HSE predicts that Au$_{2}$Cu$_{8}$Si(100) in C2/m, monoclinic (d$_{slab}$ = 19.0 Å) has a work function φ of 4.45 eV.
HSE gives IrSb(11-20) in P6$_{3}$/mmc, hexagonal (d$_{slab}$ = 8.0 Å) a work function φ of 5.10 eV.
r²SCAN predicts that NaCl-type gallium telluride(110) (d$_{slab}$ = 6.1 Å) (remark: doubtful) has a work function φ of 4.73 eV.
r2SCAN+rVV10 gives Y$_{6}$In$_{3}$O$_{2}$(101) in I4/mmm, tetragonal (d$_{slab}$ = 9.1 Å) a work function φ of 2.76 eV.
GAM predicts that WMoGeSi$_{3}$(010) in Cmcm, orthorhombic (d$_{slab}$ = 7.9 Å) has a work function φ of 4.28 eV.
HSE gives a slab model of the (110) surface of Sr$_{3}$CaZn$_{2}$ (thickness ~8 Å, Ba replacing the outermost Ca atoms) a work function φ of 2.65 eV.
r2SCAN+SOC gives GdAl$_{2}$Si$_{2}$(11-20) in P-3m1, trigonal (d$_{slab}$ = 4.2 Å) a work function φ of 3.94 eV.
HSE gives HfCrAl$_{4}$(001) in Pmma, orthorhombic (d$_{slab}$ = 19.7 Å) a work function φ of 4.13 eV.
r2SCAN+SOC gives the (11-20) surface of Sc2TeS in P63/mmc (9.5 Å film) a work function φ of 3.27 eV.
r²SCAN predicts that MgNiSi(100) in P4/nmm, tetragonal (d$_{slab}$ = 5.8 Å) has a work function φ of 4.39 eV.
GGA-PBEsol gives MgPd$_{5}$Ag$_{4}$(110) in P4/mmm, tetragonal (d$_{slab}$ = 4.5 Å) a work function φ of 4.83 eV.
DFT-LDA predicts that Ca$_{3}$Ag$_{2}$Ge$_{4}$(010) in C2/m, monoclinic (d$_{slab}$ = 8.7 Å) has a work function φ of 3.81 eV.
GGA-PBEsol predicts that Ga$_{5}$Al$_{7}$(100) in C2/m, monoclinic (d$_{slab}$ = 19.7 Å) has a work function φ of 4.23 eV.
HSE gives the (100) surface of MgHfBi in P4/nmm (6.5 Å film) a work function φ of 3.94 eV.
HSE predicts that Mn$_{3}$Zn$_{2}$Ga$_{2}$(100) in C2/m, monoclinic (d$_{slab}$ = 13.4 Å) (remark: doubtful) has a work function φ of 4.02 eV.
HSE gives InAlPSb(010) in P2$_{1}$/m, monoclinic (d$_{slab}$ = 9.9 Å) a work function φ of 4.46 eV.
r²SCAN gives Cl$_{Se}$ in a sheet of PtSSe (1 out of 12) (remark: doubtful) a work function φ of 5.10 eV.
v2-sregTM gives the (001) surface of Nb2Al3 in C2/m (14.3 Å film) a work function φ of 3.45 eV.
rev-vdW-DF2 gives a slab model of the (001) surface of ZrPdIn$_{2}$ (around 10 Å in thickness, indices relative to the ordered structure's axes) a work function φ of 4.25 eV.
BEEF-vdW gives CaNbO$_{3}$(11-20) in R3c, rhombohedral (d$_{slab}$ = 8.3 Å) a work function φ of 3.36 eV.
r²SCAN predicts that B1 yttrium antimonide(001) (d$_{slab}$ = 18.4 Å) has a work function φ of 4.14 eV.
r²SCAN predicts that MgLaPd$_{4}$In$_{2}$(11-20) in R-3m, rhombohedral (d$_{slab}$ = 6.8 Å) has a work function φ of 3.90 eV.
GGA-PBEsol predicts that Hf$_{3}$C$_{2}$O(100) in C2/m, monoclinic (d$_{slab}$ = 14.6 Å) has a work function φ of 2.88 eV.
HSE gives Rh$_{2}$Ga$_{2}$Ge(10-10) in P-3m1, trigonal (d$_{slab}$ = 14.3 Å) a work function φ of 4.54 eV.